Simulation summary

MgRhAuZn (#216)
functional: r2SCAN meta-GGA
occupation n_4d per Rh atom: 8.9
occupied Rh 4d band centre relative to EF: -2.21 eV
occupation n_5d per Au atom: 9.8
occupied Au 5d band centre relative to EF: -5.48 eV
occupation n_3d per Zn atom: 10
occupied Zn 3d band centre relative to EF: -7.54 eV